{"formula": "Cu2GaPt5", "sg": "Pbam, orthorhombic", "case": "point defect Ag_Cu, 1/8 substitution", "xc": "PET-OMAD-S (machine-learned potential)", "substitutional energy [eV]": 0.70}
{"formula": "R-Nb2O5", "sg": "C2/m", "case": "P substituting for O (next to 3 Nb), 1 in 30", "xc": "MACE-MPA-0 (machine-learned potential)", "substitutional energy [eV]": 6.30}
{"formula": "ordered As2S1.5Te1.5", "case": "point defect Bi_Te (6-fold site) in a sheet, 1/6 substitution", "xc": "PBEsol+D3(BJ)", "remark": "doubtful: it includes the strain energy of another functional's geometry", "substitutional energy [eV]": 0.86}
{"formula": "Li4Pt3Si", "sg": "R32, rhombohedral", "case": "point defect Sn_Si, 1/4 substitution", "xc": "DFT (PBEsol)", "substitutional energy [eV]": 1.50}